Calculated properties

With GAM, we obtain for GaAlNa₂Te₄ (space group Pc, No. 7) an average electron effective mass of 0.24 m_e. With HSE, we obtain for SnTa₂O₆ (space group C2/c, No. 15) ((010) in-plane biaxial strain of -3%) (remark: doubtful) an average electron effective mass of 1.53 m_e. With rVV10, we obtain for C₂₃H₁₂F₃NO₆Se₄ (space group P1̄, No. 2) (at the lattice parameters of C₂₃H₁₂F₃NO₆S₄) (remark: doubtful) an average electron effective mass of 5.28 m_e. With optPBE-vdW, we obtain for C₁₀HgMn₂O₁₀ (space group P1̄, No. 2) (pressure: 1.5 GPa) an average electron effective mass of 3.79 m_e.